Crystal  Functional  Remark  Forward activation barrier from the adsorbed reactant [eV]
CH₃CH₂CH₂CH₃* → CH₃CH₂CH₂CH₂* + H* on Ir(211)  RPBE//rev-vdW-DF2  the reactant is unbound in this method, so this means little  0.47